| crystal | system | functional | remark | result |
|---|---|---|---|---|
| neutral Tc atom interacting with a neutral Cd atom in vacuum | lowest electronic state found, the interaction energy over the bare nuclei's repulsion | scalar-relativistic r2SCAN | not checked against measurements; r2SCAN's free Tc atom has a configuration that isn't the lowest in CCSD(T) | screening function (1.1 Å apart) 0.00525; screening function (1.2 Å apart) 0.00380; screening function (1.3 Å apart) 0.00276; screening function (1.4 Å apart) 0.00201; screening function (1.5 Å apart) 0.00147; screening function (1.6 Å apart) 0.00105 |
| neutral Si atom interacting with a neutral Ge atom in vacuum | lowest electronic state found, the interaction energy over the bare nuclei's repulsion | scalar-relativistic r2SCAN | not checked against measurements | screening function (0.2 Å apart) 0.264; screening function (0.25 Å apart) 0.207; screening function (0.3 Å apart) 0.162; screening function (0.35 Å apart) 0.127; screening function (0.4 Å apart) 0.102; screening function (0.45 Å apart) 0.0830 |
| an isolated pair of neutral Zr and Pb atoms | lowest electronic state found, the interaction energy over the bare nuclei's repulsion | scalar-relativistic r2SCAN | not checked against measurements | screening function (0.8 Å apart) 0.0126; screening function (0.9 Å apart) 0.00869; screening function (1 Å apart) 0.00613 |
| an isolated pair of neutral Mg and Zr atoms | lowest electronic state found, the interaction energy over the bare nuclei's repulsion | scalar-relativistic r2SCAN | not checked against measurements; r2SCAN's free Zr atom has a configuration that isn't the lowest in CCSD(T) | screening function (0.9 Å apart) 0.0183; screening function (1 Å apart) 0.0141; screening function (1.1 Å apart) 0.0106; screening function (1.2 Å apart) 0.00789; screening function (1.3 Å apart) 0.00583; screening function (1.4 Å apart) 0.00434 |